Calculated properties

According to HSE06 hybrid DFT, AcBN2 (space group P-1) has a calculated energy band gap of 3.14 eV.

At the r2SCAN+rVV10 level, Cu2Ni3S4 (space group R-3m) shows a cell volume per atom of 15.7 Å³ per atom.

According to r2SCAN meta-GGA, Cu2ZrO5 (space group Cc) has a formation enthalpy of -1.69 eV atom⁻¹.

According to HSE06 hybrid DFT, Cu3Te4Cl4 (space group Cmce) has a calculated Eg^dir of 1.11 eV and a calculated energy gap including spin-orbit interaction of 1.10 eV.

According to r2SCAN meta-GGA, Ba2Ru2O7 (space group Ima2) has a cell volume per atom of 14.1 Å³ per atom.

At the a learned potential, on a structure that the potential relaxed and DFT didn't level, Sc3B4C (space group Cmmm) shows an equilibrium volume V0 from ML force field relaxation only (no DFT relaxation) of 10.93 Å³ per atom, a MLIP formation energy (MLIP-relaxed structure, no DFT relaxation) of -0.765 eV atom⁻¹ and a ML-potential decomposition energy (negative if stable, structure relaxed by the potential and not by DFT) of 56 meV/atom.

According to r2SCAN meta-GGA, MgBO2F (space group Pbca) has a cell volume per atom of 8.6 Å³ per atom.

At the r2SCAN meta-GGA level, cadmium chromium sulfide thiospinel shows a formation enthalpy of -1.01 eV atom⁻¹.

According to r2SCAN meta-GGA, titania (TiO2) (space group P2_1/c) has a bulk modulus of 226 GPa. In the lab, TiO2 (tetragonal) shows a bulk modulus of 206 GPa (polycrystal, 293 K).

According to r2SCAN+rVV10, Sc3Si4Bi3 (space group C2/m) has a formation enthalpy of -0.47 eV atom⁻¹.

According to r2SCAN meta-GGA, BaMn3Se4 (space group Cmc2_1) has a formation enthalpy of -1.27 eV atom⁻¹.

According to r2SCAN meta-GGA, Ba2MoSnAs4 (space group P2_1/c) has a formation enthalpy of -0.77 eV atom⁻¹.